Computed values

r2SCAN+rVV10 run on montroydite (mercury monoxide), Mn dopant on a Hg site (MnHg), sublattice concentration 1/16 (remark: doubtful: the moment doesn't fit the electron count, so bands are partly filled on this k-mesh) finished: net spin moment of the cell = 4.037 μB, largest spin moment on one atom = 3.355 μB
PBEsol run on NbIr intermetallic, (001)-oriented film, around 10 angstroms thick, outermost niobium swapped out for hafnium finished: mean distance to the nearest neighbour = 2.716 Å, height between the outermost atoms = 7.573 Å, distance from a replaced site to the nearest atom of the rest of the film = 2.719 Å
r2SCAN run on rhombohedral potassium hexafluoroplatinate(V) [R-3, rhombohedral], (11-20) facet, 7.4-Å-thick slab finished: mean distance to the nearest neighbour = 2.015 Å, distance between the film's outermost nuclei = 6.749 Å, shortest distance between two atoms = 1.897 Å
PBEsol run on SrPt2Zn4 [P42/mnm], (001) surface, 10.3 Å film finished: surface energy = 1.25 J/m²
PBEsol run on orthorhombic Ta2Pd intermetallic [Fmmm, orthorhombic] finished: volume = 16.4 Å³ per atom
r2SCAN+rVV10 run on Mn3FeC4 [Pmm2] finished: volume = 9.9 Å³ per atom
LDA run on hexagonal Ba5InAl5 intermetallic [P-6m2, hexagonal], neutral H in an interstitial position (H(i)), supercell of 33 atoms finished: density of states within about 0.4 eV of the Fermi level = 0.599 states/eV per atom
LDA run on L12 VPd3, Ce dopant on a vanadium site (Ce(V)), sublattice concentration 1/8 finished: net spin moment of the cell = 8.146 μB, largest spin moment on one atom = 1.318 μB
HSE06 run on HfZr3Au2 [P4mm], (110) surface, 9.2 Å film finished: density of states within about 0.2 eV of the Fermi level = 1.005 states/eV per atom
r2SCAN run on hexagonal PdCu3 intermetallic [P63/mmc, hexagonal] finished: lattice constant a = 5.205 Å, lattice constant c = 4.222 Å
rev-vdW-DF2 run on tetragonal HfGa2Al3 intermetallic [P-4m2, tetragonal] finished: density of states within about 0.4 eV of the Fermi level = 0.378 states/eV per atom
r2SCAN+rVV10 run on orthorhombic NbNiSi (niobium nickel silicide) [Imma, orthorhombic], neutral missing Ni atom (VNi), pure-element reservoirs, 36-atom supercell finished: defect formation energy = 2.34 eV
PBEsol run on orthorhombic Zr2Ru3PdSi3 (zirconium ruthenium palladium silicide) [Amm2, orthorhombic], (110) facet, 7.1-Å-thick slab finished: work function = 4.25 eV
PBEsol run on cubic NbMn intermetallic [Pm-3m, cubic] finished: theoretical band gap = 0.00 eV
HSE06 run on orthorhombic ordered Sr0.5Ca0.5Ga [Amm2, orthorhombic], (010) facet, 8.5-Å-thick slab finished: work function = 2.74 eV
HSE06 run on monoclinic calcium monoaluminate [P21/m, monoclinic], H dopant on an O site (HO) (site 3 of 4), sublattice concentration 1/16 finished: theoretical widest gap near the Fermi level = 5.419 eV, theoretical gap between filled and empty levels = 1.384 eV, net spin moment of the cell = 1 μB, largest spin moment on one atom = 0.083 μB
r2SCAN run on GaAlP2 [P3m1], neutral Al-on-Ga antisite (site 3 of 4), 48-atom cell, from the pure elements finished: defect formation energy = -0.44 eV
r2SCAN run on rocksalt indium(II) telluride, neutral missing In atom (VIn), supercell of 32 atoms finished: density of states within about 0.4 eV of the Fermi level = 0.415 states/eV per atom
vdW-DF3-opt1 run on orthorhombic barium zinc oxysulfide [Pca21, orthorhombic], (100) facet, 12.5-Å-thick slab finished: ionization potential = 4.46 eV
B3PW91 run on cubic Rb6TeSF2 [Fm-3m, cubic] finished: bulk modulus = 20 GPa
PET-OMat-S (machine-learned potential) run on 3R beta-CuCNS [R3m, rhombohedral], Mo dopant on a Cu site (MoCu), sublattice concentration 1/8 finished: substitution energy = 2.75 eV
HSE06 run on cubic Mg7Au intermetallic [Fm-3m, cubic], Pb dopant on a Mg site (PbMg) (next to 12 Mg), sublattice concentration 1/56 (remark: doubtful) finished: density of states within about 0.4 eV of the Fermi level = 0.417 states/eV per atom
r2SCAN run on HfV2O7 [Pa-3], C substituting for O (next to 2 V), 1 in 28 finished: substitution energy = 7.53 eV
BLYP run on orthorhombic CoPtSn8 intermetallic [C222, orthorhombic] (remark: doubtful: it includes the strain energy of another functional's geometry) finished: energy of formation = 0.08 eV per atom